Nb4 Pt1 Ti4 (space group Fmmm, no. 69)
functional: r²SCAN
shortest Nb–Nb bond length: 2.74 Å
shortest Ti–Pt bond length: 2.75 Å
shortest Ti–Nb bond length: 2.79 Å

Ca1 Ga3 Pt4 Sr2 (space group P-4m2, no. 115)
functional: r²SCAN
shortest Pt–Ga bond length: 2.53 Å
shortest Ca–Pt bond length: 2.78 Å
shortest Sr–Pt bond length: 3.34 Å